DFT results

Compound & Space group & Case & Method & Remark & Result \\
\hline
the gas-phase protolysis CuI + N2H4 → Cu(NH2NH) + HI & - & - & r2SCAN-D4//ωB97X-D3(BJ) & the same calculation in ωB97M-V missed its lab check on transition metals' reaction enthalpies & enthalpy change of the reaction at 298 K 157.4 kJ/mol \\
(101)-oriented alpha-cristobalite SiO2 with 4.9 Q3 Si-OH surface sites per nm² & - & cell's unreacted O-H bonds (4, held in place) around the step O-H* + SiMe2(NMe2)2 → O-SiMe(NMe2)2* + CH4, 1.6 nm² cell & PBEsol Born charges & not checked against measurements; the product may have lower forms; rough, from few k-points & total infrared stretching intensity after the reaction step, polarised perpendicular to the surface 18 km/mol \\
atomic H adsorbed on Ni/Si-terminated NiSi(111) precovered with 2.6 H per nm² & - & 1.54 nm² cell & rev-vdW-DF2 & this method missed its lab check on clean surfaces; the layer rearranges into a higher form than its reference, and a lower one may exist; the clean surface's cell may differ in width & change in adsorption energy relative to the clean surface (positive = weaker binding) 0.39 eV \\
N in place of one Nb atom in the top plane of the Nb(110) surface & - & N relaxes off the site & rev-vdW-DF2 & this method missed its lab check on pure metals & substitution energy of N for Nb (N referenced to gas-phase NH3 minus 3/2 H2, Nb to solid Nb) -0.54 eV; E_seg (vs. equivalent site 4.6 Å deep, negative when this site is preferred) -1.25 eV \\
a-TiO2 (4.1 OH/nm²) & - & H2 adsorbed on a full inhibitor layer of bis(dimethylamino)dimethylsilane (bound by SiMe2(NMe2)2 + H* → SiC4H12N* + C2H7N; 2.0 per nm²), 1.46 nm² cell, gas at 10 Pa & transition-state theory on r2SCAN+rVV10 & this method missed its lab check on layers' densities and losses; one patch of a glass that a learned potential made & log10(equilibrium coverage) of the molecularly adsorbed species at 250 °C, as a fraction of sites and with reactions neglected -8.6 \\
N_O in amorphous In-Ga-Zn-O (In:Ga:Zn = 1:1:2) & - & at an O site originally bonded to Zn at 1.97 Å, Zn at 2.07 Å, In at 2.13 Å, In at 2.29 Å & DFT-HSE06 & a learned potential made the glass; not checked against measurements, and a related check on crystals missed; a single hole may be bound too weakly; one site in one model & transition level ε(0/+) measured down from the CBM 1.12 eV; transition level ε(-/0) measured down from the CBM 1.02 eV; transition level ε(0/+) measured from the VBM 1.31 eV; transition level ε(-/0) measured from the VBM 1.41 eV \\
a-Al2O3 (7.2 OH/nm²) & - & reaction [C4H9O3P]H* + MoF6 → [C4H9O3P]MoF5* + HF at a full inhibitor layer of butylphosphonic acid (bound by BuPO3H2 + OH* → PC4H10O3* + H2O; 5.4 per nm²), less one molecule per cell,, 1.11 nm² cell, gas at 10 Pa & transition-state theory on HSE06-D3(BJ)//r2SCAN+rVV10 & not checked against measurements; from a constrained structure, not a true saddle; one patch of a glass that a learned potential made; the reference layer relaxed to a lower form; the slab has a lower form; with estimated vibrations & log10 of the net rate per site in s⁻¹ at 250 °C, for this reaction in the absence of competing ones -1.9; log10 of the net rate per site in s⁻¹ at 400 °C, for this reaction in the absence of competing ones -1.8; log10 of the net rate per site in s⁻¹ at 550 °C, for this reaction in the absence of competing ones -1.8 \\
3C-SiC & F-43m & O on C's site next to a vacancy of Si, 3C polytype, charge -1, spin 1/2, about Cs symmetry, nucleus: Si with 4 C at 1.83 to 1.91 Å, 1.83 Å from the atom with the most spin, mean of 2 alike & PBEsol on HSE06 geometries & not a gapped ground state in this method; the isotropic part lacks core polarization & Fermi-contact hyperfine coupling a for silicon-29 20.5 MHz; A_dip(²⁹Si) (A∥ = A_iso + 2A_dip) 0.45 MHz \\
MoO(CH2CHCH2)* → MoO* + CH2CHCH2* on Mo(110) precovered with 10.7 O atoms/nm² & - & 1.12 nm² cell & r2SCAN+rVV10//rev-vdW-DF2 & this method puts whole depositions too far uphill; the layer rearranges into a higher form than its reference, and a lower one may exist; an adsorbed state may be short-lived; the layer has a lower arrangement that the search missed & energy change of the surface reaction, each species adsorbed on its own 0.39 eV \\
the transition state of the gas-phase reaction MoCl5 + Si(NH2)4 → Mo(NHSi(NH2)3)Cl4 + HCl & - & doublet path; second reactant: a molecular model of an amino group; surface modeled: silicon nitride & ωB97X-V & another of the model's groups binds in the highest saddle, which may lie too low & length of the Mo-Cl bond being cleaved 3.42 angstrom; Mo–Cl Mayer BO (bond being broken) 0.27; length of the H-N bond being cleaved 1.11 angstrom; H–N Mayer BO (bond being broken) 0.63; distance between the Mo and N atoms of the bond being made 2.13 angstrom; forming-bond Mo-N Mayer BO 0.74 \\
amorphous Ga-Zn oxide (Ga:Zn = 5:1) & - & Ga atom (neighbours O at 1.82, 1.82, 1.86 and 1.93 Å; nearest metal Ga at 2.82 Å; 3.41 Å from the defect) at an O vacancy (charge +1; the missing O was bonded to 2 Ga and 2 Zn; nearest metals Ga at 2.0 Å, Ga at 2.1 Å, Zn at 2.5 Å, Zn at 2.7 Å and Ga at 3.1 Å) & DFT-r2SCAN & not checked against measurements; a learned potential made the glass; this method's Ga and In couplings were 30 to 70% too small in two measured radicals; the isotropic part lacks core polarization; this form is never the stable one in HSE06 & Fermi contact term of the ⁶⁹Ga nucleus 99.0 MHz; smallest-magnitude principal value of the ⁶⁹Ga hyperfine tensor 96.0 MHz; ⁶⁹Ga hyperfine tensor eigenvalue of second-largest magnitude 96.0 MHz; largest-magnitude principal component of the gallium-69 hyperfine interaction 104 MHz \\
free-electron attachment to gas-phase In(SH) producing the atomic indium anion and neutral SH & - & - & r2SCAN-D4//ωB97X-D3(BJ) & not checked against measurements; an atom's spin-orbit lowering may be too small & thermochemical threshold E_th(0 K) 2.75 eV \\
InP (indium phosphide) & - & H_{P} center, neutral, H relaxed off the site, like an interstitial beside a vacancy, 1e20 defects/cm³ & HSE06 (partly with r2SCAN force constants) + T-matrix and Boltzmann transport & the same calculation in r2SCAN missed its lab check & 200 K lattice thermal conductivity 25.2 W m-1 K-1; 400 K lattice thermal conductivity 15.0 W m-1 K-1; 600 K lattice thermal conductivity 11.0 W m-1 K-1 \\
HfZrO4 & Pc & Si on Hf's site next to interstitial O, polar orthorhombic phase, Hf and Zr in alternate (001) planes, charge 0, atom: O with 1 O at 1.44 Å, 1 Hf at 2.15 Å and 1 Zr at 2.17 Å, bonded to the defect's own O & HSE06 ΔSCF on r2SCAN geometries & such values missed their lab check & oxygen 1s core-electron binding energy minus its value at the same site in the defect-free lattice 2.18 eV; O 1s BE shift referenced to the mean over O sites in the pristine host 1.94 eV \\
CHC(C)O(a) → CCO(a) + CH(a) on the copper (111) surface & - & - & RPBE//rev-vdW-DF2 & a lower path, on which other bonds change too, may exist & reaction barrier measured from the adsorbed reactant 0.56 eV \\
loss of one H atom from adsorbed CH3CCH3 to the surface, forming CH3CCH2* and H*, on Si-terminated NiSi2(111) & - & - & harmonic transition-state theory on RPBE//rev-vdW-DF2 & - & base-10 logarithm of the forward reaction rate constant in s⁻¹ at 200 °C 11.1; base-10 logarithm of the forward reaction rate constant in s⁻¹ at 300 °C 11.6; base-10 logarithm of the forward reaction rate constant in s⁻¹ at 400 °C 11.9; log10 of the backward rate constant in site⁻¹ s⁻¹ at 300 °C and unit coverages 6.3 \\
gas-phase reaction GeI4 → GeI3 + I & - & - & a collision-limit estimate on PBE0-D3(BJ) & not checked against measurements & maximum possible log10 k∞ at 200 °C, k∞ in s⁻¹ -5.9; maximum possible log10 k∞ at 300 °C, k∞ in s⁻¹ -1.7; maximum possible log10 k∞ at 400 °C, k∞ in s⁻¹ 1.2 \\
Ga2O3 in the amorphous phase & - & O atom (neighbours Ga at 1.89 Å (which has 5 O), Ga at 1.89 Å (4 O), Ga at 1.94 Å (4 O); 2.77 Å from the defect) at an O vacancy (charge +1; the missing O was bonded to 3 Ga; nearest metals Ga at 1.7 Å, Ga at 2.1 Å, Ga at 2.4 Å, Ga at 2.6 Å and Ga at 3.3 Å) & DFT-r2SCAN & not checked against measurements; a learned potential made the glass; this form is never the stable one in HSE06 & ¹⁷O Fermi contact term -73.2 MHz; principal value of A(¹⁷O) with the smallest magnitude -62.2 MHz; ¹⁷O hyperfine principal value (intermediate in magnitude) -62.6 MHz; largest-magnitude principal value of the ¹⁷O hyperfine tensor -94.7 MHz \\
gaseous In(EtCp)Me2 & - & name: (ethylcyclopentadienyl)dimethylindium & ωB97M-V//ωB97X-D3(BJ) & - & contribution of carbon 2p atomic orbitals to the molecular orbital that loses an electron on vertical ionization 90 %; contribution of indium 5p atomic orbitals to the molecular orbital that loses an electron on vertical ionization 4 %; hole-orbital RMS radius (vertical ionisation) 1.9 angstrom \\
reaction HfF2(NH2)(g) + e⁻ → HfF2(g) + NH2⁻(g) & - & - & PBE0-D3(BJ)//ωB97X-D3(BJ) & not checked against measurements; the spin-orbit correction may lower a closed shell slightly too much & thermochemical threshold E_th(0 K) 3.98 eV \\
gas-phase oxidative addition of SiH2Cl2 to Ir(CH2CHCH2)(CO)2 to form Ir(CH2CHCH2)(SiH2Cl)Cl(CO)2 & - & - & transition-state theory with Eckart tunneling on PBE0-D3(BJ)//ωB97X-D3(BJ) & the same calculation in ωB97M-V missed its lab check on rates; may be far slower at low pressure & log10(k_∞/cm³ molecule⁻¹ s⁻¹) at 100 °C -23.9; log10(k_∞/cm³ molecule⁻¹ s⁻¹) at 200 °C -22.1; log10(k_∞/cm³ molecule⁻¹ s⁻¹) at 300 °C -21.0; log10(k_∞/cm³ molecule⁻¹ s⁻¹) at 400 °C -20.1 \\
InF3 (01-12) & - & reaction InI2* + F* + SiI4(g) → InI3* + SiFI3(g) at a top In atom (originally bonded to 6 F), 1.17 nm² cell & HSE06-D3(BJ)//r2SCAN+rVV10 & not checked against measurements; a state may be metastable & energy change on ligand uptake -0.38 eV \\
glassy AlF3 & - & ligand transfer F* + AlCl(CH3)2 → Cl* + AlF(CH3)2, which hands Cl to a top Al atom (originally bonded to 5 F), 1.39 nm² cell & HSE06-D3(BJ)//r2SCAN+rVV10 & r2SCAN+rVV10 missed its lab check on barriers; a higher saddle may lie on the way; a lower path may exist; one site of one small amorphous model; the barrier may be largely the molecule's release from another site & reaction barrier with respect to the adsorbed reactant 1.05 eV; ΔE_TS (relative to the separated reactants) -1.00 eV; reverse barrier from the adsorbed products 0.11 eV; overall energy barrier, desorption included (largest energy rise from any state to any later state) 2.14 eV \\
c-indium oxide & - & P_{In} center, C2-symmetric In site, charge +2, no free-carrier scattering, 1e20 defects/cm³, 300 K, relaxation-time approximation & PBEsol (partly with r2SCAN force constants) + T-matrix and Boltzmann transport & the same calculation in r2SCAN missed its lab check on dopants that give free carriers; the defect's scattering is probably a little low & frequency below which phonons carry 50% of the heat 1.1 THz; phonon mean free path Λ corresponding to a normalized cumulative thermal conductivity of 50% 140 nm \\